Computed values

compound  theory  remark  rate per path of hopping in the easiest direction (25 °C) [s⁻¹]  rate per path of hopping in the easiest direction (100 °C) [s⁻¹]  rate per path of hopping in the easiest direction (250 °C) [s⁻¹]  rate per path of hopping in the easiest direction (400 °C) [s⁻¹]
a single Y adatom on Au(100)  transition-state theory on r²SCAN+rVV10  this method missed its lab check on barriers; the adatom is metastable, as it's lower once it enters or rearranges the surface  0.33  130  120000  5.1e+06